We ran r2SCAN+rVV10//rev-vdW-DF2 on SiH$_{2}$I$_{2}$ adsorbed on the CH$_{2}$CHCH$_{2}$-precovered (1.7 nm⁻²), Ni/Si-terminated NiSi(111) surface (periodic surface cell of 1.16 square nanometres) (remark: the same calculation in rev-vdW-DF2 missed its lab check on clean surfaces; an adsorbed state may be short-lived; it may split as it lands; it binds differently on the clean surface) and found that its change in adsorption energy from the clean surface (positive if weaker) is 0.06 eV.

When CH3 adsorbed on Rh(211) precovered with 1.7 (MeCp) per nm² (1.78 nm² cell) is calculated with r2SCAN+rVV10//rev-vdW-DF2 (remark: the same calculation in rev-vdW-DF2 missed its lab check on clean surfaces; the layer has a lower arrangement that the search missed; the slab's lower magnetic state isn't used; the clean surface's cell may differ in width), the change in adsorption energy from the clean surface (positive if weaker) is -0.01 eV.

When atomic N adsorbed on Ir(111) precovered with 3.1 acac per nm² (1.61 nm² cell, acac: acetylacetonate) is calculated with r2SCAN+rVV10//rev-vdW-DF2 (remark: the same calculation in rev-vdW-DF2 missed its lab check on clean surfaces; the layer rearranges into a lower form than its reference; the search may have missed a lower arrangement of the layer; the clean surface's cell may differ in width), the change in adsorption energy from the clean surface (positive if weaker) is 0.28 eV.

We ran RPBE//rev-vdW-DF2 on SiH2I2 adsorbed on Si-terminated C54-TiSi2(111) precovered with 3.9 (Cp) per nm² (periodic surface cell of 1.82 square nanometres) (remark: the same calculation in rev-vdW-DF2 missed its lab check on clean surfaces; an adsorbed state may be short-lived; it may split as it lands; a pose with a barely broken bond is lower; the layer has a lower arrangement that the search missed; the clean surface's cell may differ in width; it binds differently on the clean surface) and found that its change in adsorption energy from the clean surface (positive if weaker) is -0.07 eV.

When CH$_{3}$ adsorbed on the Al/Sc-terminated (111) surface of Al$_{3}$Sc at an acetylacetonate precoverage of 2.5 nm⁻² (2.03 nm² cell, acac: acetylacetonate) is calculated with rev-vdW-DF2 (remark: this method missed its lab check on clean surfaces; the clean surface's cell may differ in width), the change in adsorption energy from the clean surface (positive if weaker) is 0.22 eV.

When Al/Ni-terminated NiAl(110) precovered with 3.0 (EtCp) per nm², with Al(C$_{2}$H$_{5}$)$_{3}$ adsorbed (periodic surface cell of 1.64 square nanometres) is calculated with optB88-vdW//rev-vdW-DF2 (remark: the same calculation in rev-vdW-DF2 missed its lab check on clean surfaces; it may split as it lands; the clean surface's cell may differ in width; it binds differently on the clean surface), the change in adsorption energy from the clean surface (positive if weaker) is -0.18 eV.

We ran rev-vdW-DF2 on MoH2(EtCp)2 adsorbed on Mo(110) precovered with 9.1 O per nm² (1.75 nm² cell) (remark: this method missed its lab check on clean surfaces; an adsorbate's ring lies on the surface, and has nearly left its metal; it may split as it lands) and found that its change in adsorption energy from the clean surface (positive if weaker) is 1.22 eV.

When TaBr$_{5}$ adsorbed on Si-terminated TaSi$_{2}$(10-12) precovered with 6.5 Br per nm² (periodic surface cell of 1.53 square nanometres) is calculated with optB88-vdW//rev-vdW-DF2 (remark: the same calculation in rev-vdW-DF2 missed its lab check on clean surfaces; an adsorbed state may be short-lived; the clean surface was searched harder than the layer; it binds differently on the clean surface), the change in adsorption energy from the clean surface (positive if weaker) is 1.31 eV.